Simulation summary

Hf2TiNi4Ge4 in Immm was studied in r2SCAN+rVV10, where its near-Fermi-level density of states (DOS, window half-width ≈ 0.4 eV) equals 0.402 states/eV per atom.

Within GGA-PBEsol, La4Bi2AsTe in P2/m is found to have a near-Fermi-level density of states (DOS, window half-width ≈ 0.4 eV) of 0.359 states/eV per atom.

Ta replacing Ti (Ta_Ti) (12-fold site) in Ti6Ga2C in P4/mmm (1 in 24) was studied in r²SCAN, where its near-Fermi-level density of states (DOS, window half-width ≈ 0.4 eV) equals 0.923 states/eV per atom.

Si replacing Al (Si_Al) (site 1 of 3) in GaAl3N2As2 in Pm (1 in 12) was studied in r2SCAN+D3(BJ), where its near-Fermi-level density of states (DOS, window half-width ≈ 0.4 eV) equals 0.087 states/eV per atom.

Within HSE06, Pd12AgSn3 in P4/mmm is found to have a near-Fermi-level density of states (DOS, window half-width ≈ 0.4 eV) of 0.452 states/eV per atom.

Within LDA, As replacing S (As_S) in Cu3SbS4 in P-43m (25% As) is found to have a near-Fermi-level density of states (DOS, window half-width ≈ 0.4 eV) of 0.436 states/eV per atom.

Fe3Ni4Pd in Cmmm was studied in GGA-PBEsol, where its near-Fermi-level density of states (DOS, window half-width ≈ 0.4 eV) equals 0.851 states/eV per atom, its spin polarisation in the vicinity of the Fermi level equals -49.69 %, its maximum local spin moment equals 2.787 Bohr magnetons, its magnetocrystalline anisotropy energy (positive for an easy axis) equals 0.006 meV per atom, its MAE per unit volume (positive for easy-axis anisotropy) equals 0.082 MJ/m³ and its M_orb for the most magnetic atomic species equals 0.050 Bohr magnetons.

V substituting for Zr (8-fold site) in Zr5Ga3 in P63/mcm (1 in 20) was studied in r²SCAN, where its near-Fermi-level density of states (DOS, window half-width ≈ 0.4 eV) equals 0.900 states/eV per atom.